Computed values

Ca2O3Sr (#164); r²SCAN; shear modulus 72 GPa; Young's modulus 176 GPa
TiAs (Fm-3m); r2SCAN+rVV10; shear modulus 74 GPa; Young's modulus 185 GPa